Simulation summary

ωB97X-D3(BJ) gives gaseous Cu(PMe3)⁺ (singlet, cation of: (trimethylphosphine)copper) a Cu-P distance of 2.211 Å.